First-principles data

formula & space group & system & functional & remark & result & experimental value \\
\hline
monoclinic HfNb$_3$Ti$_2$C$_6$ & C2/m, #12 & - & AM05 & doubtful: it includes the strain energy of another functional's geometry & E$_{form}$ -0.8 eV per atom & - \\
orthorhombic chromium monoboride & - & (001) surface plane, 7.3-Å-thick slab & WC & doubtful: it includes the strain energy of another functional's geometry & E$_{surf}$ 4.4 J/m2 & - \\
tetragonal rutile tin dioxide & - & (100) surface plane, 9.5-Å-thick slab & HSEsol & - & E$_{vac}$ − E$_{CBM}$ 6.3 eV & SnO2 (rutile, P42/mnm): electron affinity 4.5 eV (approximate, from conduction band minimum versus vacuum) \\
rhombohedral ordered Ge$_{0.5}$Si$_{2.5}$N$_4$ & R$\bar{3}$m, #166 & neutral missing nitrogen atom (next to 4 Si), 28-atom supercell & AM05 & doubtful & net magnetic moment of the simulation cell (spin only) 0.264 μ_B; max. atomic spin moment m$_s$ 0.092 μ_B & - \\